Simulation summary

## strontium calcium niobium oxide (SrCaNb2O6) [#123]
PBEsol results
density of states within about 0.2 eV of the Fermi energy: 0.233 states/eV per atom

## SmLa [P4/mmm]
PBE results
density of states within about 0.2 eV of the Fermi energy: 4.173 states/eV per atom
Fermi velocity averaged over the Fermi surface: 1.367 10⁵ m/s
spin polarisation near the Fermi level: 68.11 %
largest single-site spin moment (m_max): 5.739 μB

## holmium terbium nickel germanide (HoTb2Ni4Ge4) [#71]
PBE results
heat of formation: -0.7 eV per atom

## BaPbZrNbO6 [#129]
PBEsol results
density of states within about 0.4 eV of the Fermi energy: 0.276 states/eV per atom
energy relative to the ordered F-43m structure: 3.055 meV atom⁻¹